First-principles data

Crystal, Case, Functional, Remark, Mean ICOHP of the intact back bonds to Ni after the modification (surface Al bonded to 1 O of the added atoms) [eV]
"initially bare NiAl(110), after adsorbing 8.7 O per nm²", 0.92 nm² cell, r2SCAN+rVV10, "a rebuilt layer, which a real surface needn't reach; from a provisional projection", -1.50